Calculated properties

With r2SCAN-L, we obtain for cubic KRbLiHgF6 (#216) (remark: doubtful: the cell and its end members may not have kept one structure) an energy of mixing from Rb2LiHgF6 and K2LiHgF6 in the Fm-3m structure of 1.149 meV/atom.